- reaction Si2H6* → SiH3SiH2* + H* on Si-terminated CoSi2(111) precovered with 3.6 CO per nm², 1.12 nm² cell: optB88-vdW//rev-vdW-DF2 (remark: not checked against measurements) reaction energy relative to isolated adsorbed species, without coadsorbate interactions -0.43 eV
- dissociation of adsorbed NbI<sub>4</sub> into NbI<sub>3</sub>* and I* on Si-terminated NbSi<sub>2</sub>(10-12): optB88-vdW//rev-vdW-DF2 (remark: this method puts whole depositions too far uphill; the surface itself rearranges) reaction energy relative to isolated adsorbed species, without coadsorbate interactions -0.45 eV